Computed values

We ran r²SCAN+rVV10 on a hexagonal Pt2B(10-10)/orthorhombic GeS(100) junction and found that its minimum distance across the interface d_min is 2.18 Å and its interfacial dipole shift is 1.12 eV.

When a rhombohedral Bi2Te3(0001)/cubic Si(111) junction is calculated with r²SCAN+rVV10, the minimum distance across the interface d_min is 2.62 Å.

When a cubic HoTe(100)/zinc-blende ZnTe(100) junction is calculated with r²SCAN+rVV10, the minimum distance across the interface d_min is 2.90 Å and the interfacial dipole shift is -0.440 eV.

When a β-Mo2N(101)/orthorhombic LaScO3(111) junction is calculated with r²SCAN+rVV10, the minimum distance across the interface d_min is 1.99 Å and the interfacial dipole shift is 2.02 eV.

When a monoclinic NbSb2(001)/zircon-type YVO4(110) junction is calculated with r²SCAN+rVV10, the minimum distance across the interface d_min is 1.97 Å and the interfacial dipole shift is -1.04 eV.

We ran r²SCAN+rVV10 on P6/mmm YSi2(11-20) on I4/mcm TlInSe2(100) and found that its minimum distance across the interface d_min is 2.91 Å and its interfacial dipole shift is -0.751 eV.

We ran r²SCAN+rVV10 on a cubic TiN(100)/rhombohedral RbLaSe2(10-14) junction and found that its minimum distance across the interface d_min is 2.61 Å and its interfacial dipole shift is 0.0630 eV.

We ran r²SCAN+rVV10 on Fddd TiGe2(010) on Fd-3m LaNi2(111) and found that its minimum distance across the interface d_min is 2.35 Å and its work function of the film minus that of the substrate is 1.24 eV.

We ran r²SCAN+rVV10 on a cubic Ni3Ge(110)/orthorhombic GeSe(100) junction and found that its minimum distance across the interface d_min is 2.24 Å and its interfacial dipole shift is 0.491 eV.

When an orthorhombic NiSi(111)/cubic InAs(100) junction is calculated with r²SCAN+rVV10, the minimum distance across the interface d_min is 2.28 Å and the interfacial dipole shift is 0.0513 eV.

We ran r²SCAN+rVV10 on a cubic ScAl3(111)/orthorhombic MgGeN2(010) junction and found that its minimum distance across the interface d_min is 1.96 Å and its interfacial dipole shift is 0.561 eV.

When a cubic ScAl3(100)/cubic BP(100) junction is calculated with r²SCAN+rVV10, the minimum distance across the interface d_min is 2.02 Å.